{"formula": "third intermediate in the aqueous oxidation of the Ge-Si bond of GeH(OH)2-SiH3 (a cluster model of SiGe) by H2O2", "case": "3 further explicit waters, etchant at 1 mol/L, multistep oxidation; at this point: with the bond broken and nothing in its place", "xc": "B3LYP-D4/C-PCM", "Ge-Si distance (bond to the leaving group) [Å]": 5.011}
{"formula": "SnO₂:Mo (P42/mnm, 6.25% of the Sn sublattice, [Mo] = 1.7×10²¹ cm⁻³)", "case": "neutral dopants arranged periodically, cell fixed to the undoped r2SCAN cell", "xc": "r²SCAN", "remark": "not checked against measurements; dopant states pin the Fermi level, so the carrier count is an estimate", "change from spin-orbit coupling in the Fermi level's depth in the band (undoped host with as many electrons in rigid bands) [eV]": 0.000}
{"formula": "hydroxylated (1̄11) face of monoclinic-phase HfO₂ with singly coordinated OH at 2.3 nm⁻² and bridging OH at 2.3 nm⁻²", "case": "band of the bend of OH bonded to Hf (one mode per cell) at the reacting site before the step OH* + EtSH → SEt* + H2O, lateral cell size 1.3 nm²", "xc": "GGA-PBEsol", "remark": "not checked against measurements; rough, from few k-points", "infrared intensity (per cell, summed over both in-plane directions) [km/mol]": 85}
{"formula": "solid Gd(C11H20NO2)3 (C11H20NO2 has SMILES COCCN=C(C)C=C([O-])C(C)(C)C)", "case": "molecular crystal, space group P21/c, 4 formula units per primitive cell", "xc": "rev-vdW-DF2", "density [g/cm³]": 1.387, "lattice constant along the unique axis [Å]": 24.972}
{"formula": "SiMe2(NMe2)2 adsorbed on β-Si3N4(0001) with 6.0 NH2 and 6.0 NH per nm²", "case": "adsorbed as the whole molecule, 0.67 per square nanometre", "xc": "rev-vdW-DF2//r²SCAN+rVV10", "remark": "not checked against measurements", "adsorption energy (negative if bound) [eV]": -0.53}
{"formula": "gaseous GeMe2I", "case": "name: iododimethylgermanium", "xc": "ωB97M-V without VV10//ωB97X-D3(BJ)", "dipole moment [D]": 2.61}
{"formula": "hydroxylated monoclinic ZrO2(-111), with 4.5 bridging OH per nm²", "case": "F atom (bonded to Zr of the surface; accepting an H bond from O) of reacted HF (split into F (on Zr) and H (on O)), coverage 0.75 per nm²", "xc": "r²SCAN ΔSCF on r²SCAN+rVV10 geometries", "remark": "not checked against measurements; other products may be lower", "core-level F 1s binding-energy shift (relative to F bonded to H in gaseous HF) [eV]": -5.47, "initial-state part of the F 1s shift (relative to F bonded to H in gaseous HF) [eV]": -1.70, "final-state (screening) part of the F 1s shift (relative to F bonded to H in gaseous HF) [eV]": -3.77}
{"formula": "NH₃-assisted Ge-Si hydrolysis step in aqueous etching of SiGe (modeled by the Ge(SiH₃)(OH)₂-SiH₃ cluster)", "case": "3 additional explicit water molecules, 1 M etchant, associative mechanism", "xc": "PBE0-D3(BJ)/SMD//B3LYP-D4", "remark": "this method missed its lab check; ωB97M-V's barriers for Ge and SiGe are far above those from measured etch rates", "Gibbs energy barrier at 25 °C (largest rise from the reactants or any minimum reached first) [kJ/mol]": 103.3, "log10 of the Eyring rate per bond in s⁻¹ (25 °C, 1 mol/L of etchant)": -5.3}